First-principles data

Q: What does MS-B86bl give for Co2HfSi2 [#139]?
A: The density of states within about 0.4 eV of the Fermi energy is 0.456 states/eV per atom.

Task: estimate the HSEsol result for V substituting for Fe in cubic perovskite SrFeO3 [Pm-3m] (1 in 7).
Answer: density of states within about 0.4 eV of the Fermi energy 0.067 states/eV per atom, spin polarization near the Fermi level 99.82 %, total spin magnetic moment of the cell 25 μ_B and largest single-site spin moment (m_max) 3.639 μ_B

Q: What does MS-PBEl give for a neutral Sn interstitial in Ag12InSn3 [P4/mmm] (32-atom cell)?
A: The density of states within about 0.4 eV of the Fermi energy is 0.312 states/eV per atom.

Task: estimate the HISS result for Pt4SSe5Te2 [#1].
Answer: density of states within about 0.4 eV of the Fermi energy 0.145 states/eV per atom

Task: estimate the r²SCAN+SOC result for palladium at the zirconium position in Zr3O [#182] (substituted fraction x = 1/18).
Answer: density of states within about 0.4 eV of the Fermi energy 0.630 states/eV per atom

Q: What does HSEsol give for Hf2WPt [Cmmm]?
A: The density of states within about 0.4 eV of the Fermi energy is 0.503 states/eV per atom.

Task: estimate the r²SCAN result for LaRh2Si2 [#69].
Answer: density of states within about 0.4 eV of the Fermi energy 0.502 states/eV per atom

Task: estimate the HSE result for Ti10ON [#2].
Answer: density of states within about 0.4 eV of the Fermi energy 0.467 states/eV per atom

Task: estimate the LAK result for Ba3CaRu2O9 [P-3m1].
Answer: density of states within about 0.4 eV of the Fermi energy 0.621 states/eV per atom

Task: estimate the BEEF-vdW result for zinc at the platinum position (next to 4 Ag and 8 Pt) in ZrPt6Ag [#123] (doped with 16.7% zinc).
Answer: density of states within about 0.4 eV of the Fermi energy 0.435 states/eV per atom

Task: estimate the HSE result for a neutral native iridium interstitial in Y3Sc3IrTe2 [#157] (supercell size: 27 atoms).
Answer: density of states within about 0.4 eV of the Fermi energy 0.562 states/eV per atom

Task: estimate the DFT-LDA result for ScZnSn [#62].
Answer: density of states within about 0.4 eV of the Fermi energy 0.544 states/eV per atom

Task: estimate the HSE result for V substituting for Ta in Ti2TaRuAl4 [Pmm2] (1 in 4).
Answer: density of states within about 0.4 eV of the Fermi energy 0.476 states/eV per atom

Q: What does WC give for zirconium at the scandium position (next to 10 In and 2 Sc) in Sc3In7 [#2] (substituted fraction x = 1/9)?
A: The density of states within about 0.4 eV of the Fermi energy is 0.519 states/eV per atom.

Q: What does r²SCAN+D3(BJ)-ATM+SOC give for Ta2TiMo5 [#69]?
A: The density of states within about 0.4 eV of the Fermi energy is 0.753 states/eV per atom.

Q: What does vdW-DF3-opt2 give for Te substituting for P in CaIrNiP2 [I-4m2] (1 in 10)?
A: The density of states within about 0.4 eV of the Fermi energy is 0.479 states/eV per atom.

Q: What does GAM give for indium at the magnesium position in Ca4MgAg [#123] (doped with 25% indium)?
A: The density of states within about 0.4 eV of the Fermi energy is 0.850 states/eV per atom.

Q: What does r²SCAN+D3(BJ)-ATM give for Ag2Sn [#12]?
A: The density of states within about 0.4 eV of the Fermi energy is 0.312 states/eV per atom.

Q: What does r²SCAN+D3(BJ) give for auricupride (AuCu3)?
A: The density of states within about 0.4 eV of the Fermi energy is 0.279 states/eV per atom.

Task: estimate the DFT-LDA result for cubic zirconium nitride.
Answer: density of states within about 0.4 eV of the Fermi energy 0.327 states/eV per atom

Task: estimate the r²SCAN result for MnCo2Ge [P4/mmm].
Answer: density of states within about 0.4 eV of the Fermi energy 0.446 states/eV per atom, spin polarization near the Fermi level 42.05 %, Voigt–Reuss–Hill shear modulus 104.8 GPa, polycrystalline Young's modulus (Hill) 269.0 GPa, C11 360.9 GPa and C12 94.50 GPa

Task: estimate the SG4 result for lead at the indium position (4-fold site) in Ni3In7 [#229] (substituted fraction x = 1/28).
Answer: density of states within about 0.4 eV of the Fermi energy 0.282 states/eV per atom

Task: estimate the r²SCAN+SOC result for indium at the germanium position (site 2 of 2) in Zn3Ga2Ge3N8 [#35] (substituted fraction x = 1/6).
Answer: density of states within about 0.4 eV of the Fermi energy 0.131 states/eV per atom

Q: What does r²SCAN give for MgAu5Bi [P4/mmm]?
A: The density of states within about 0.4 eV of the Fermi energy is 0.343 states/eV per atom.

Task: estimate the r²SCAN result for neutral antisite aluminum on the barium sublattice in BaAu2GaAl [#119] (supercell size: 25 atoms).
Answer: density of states within about 0.4 eV of the Fermi energy 0.433 states/eV per atom

Task: estimate the GGA-PBEsol result for a neutral vacancy on the hafnium sublattice (site 1 of 3) in Hf3ZrC2N2 [#99] (supercell size: 32 atoms) (remark: doubtful).
Answer: density of states within about 0.4 eV of the Fermi energy 0.235 states/eV per atom

Task: estimate the r²SCAN result for Sc5SbAs3S [#44].
Answer: density of states within about 0.4 eV of the Fermi energy 0.235 states/eV per atom and mixing enthalpy with respect to Immm Sc5As4S and Immm Sc5Sb4S 23.26 meV per atom

Task: estimate the HSE result for a neutral vacancy on the barium sublattice in BaAg2GaGe [#129] (supercell size: 30 atoms).
Answer: density of states within about 0.4 eV of the Fermi energy 0.460 states/eV per atom

Q: What does HISS give for gold at the palladium position (site 2 of 3) in Zr3Pd5 [#123] (substituted fraction x = 1/20)?
A: The density of states within about 0.4 eV of the Fermi energy is 0.393 states/eV per atom.

Task: estimate the r²SCAN result for a neutral vacancy on the scandium sublattice (14-fold site) in Sc3P [#62] (supercell size: 32 atoms).
Answer: density of states within about 0.4 eV of the Fermi energy 0.988 states/eV per atom

Task: estimate the r²SCAN result for a neutral vacancy on the tin sublattice (next to 1 As, 2 S and 3 Te) in Sn4AsTe2S [#10] (supercell size: 32 atoms).
Answer: density of states within about 0.4 eV of the Fermi energy 0.408 states/eV per atom

Task: estimate the r²SCAN result for CuGa5O8 [F-43m].
Answer: density of states within about 0.4 eV of the Fermi energy 0.460 states/eV per atom, spin polarization near the Fermi level -14.66 % and largest single-site spin moment (m_max) 0.079 μ_B